Within PBE+U, InCrF5 [Cmcm] is found to have a lattice parameter along the a axis of 4.061 Å, a length of lattice vector b of 10.64 Å and a unit-cell edge length c of 10.25 Å.
Within DFT-PBEsol, double perovskite Cs2AgInF6 [Fm-3m] is found to have a lowest Γ-point phonon frequency excluding acoustic modes (imaginary reported as negative) of 55.59 cm^-1, a ⟨ε_∞⟩ of 2.734, an isotropically averaged refractive index n(λ → ∞) of 1.653 and an optical birefringence (extraordinary minus ordinary) of 0.000.
InAl2N3 [Cmc2_1] (uniaxial [001] strain of +1.5%) was studied in DFT (r2SCAN), where its mean atomic volume equals 12.0 Å3/atom.
Ca2AuGe [Amm2] was studied in DFT-PBEsol, where its formation energy from the elements equals -0.67 eV atom⁻¹.
La5Ge3 [P6_3/mcm] was studied in SevenNet-l3i5 (machine-learned potential), where its mean atomic volume equals 30.8 Å3/atom.
InGa3N4 [Cm] ((100) biaxial strain, ε = +1%) was studied in DFT-PBE, where its reciprocal of the direction-averaged inverse hole effective mass equals 0.286 mₑ, its E(ε) − E(0) equals 2.556 meV atom⁻¹ and its ⟨σ_∥⟩ (tension positive) equals 3.232 GPa.
Within PBE+D3(BJ), PbCdO2 [Pmma] (remark: doubtful) is found to have a lattice parameter along the a axis of 4.787 Å and a unit-cell edge length c of 5.340 Å.
Within MACE-MPA-0 (machine-learned potential), MgZn2HgSe4 [Pmm2] (remark: without LO-TO splitting) is found to have a maximum zone-center phonon frequency (no LO-TO splitting) of 280 cm^-1.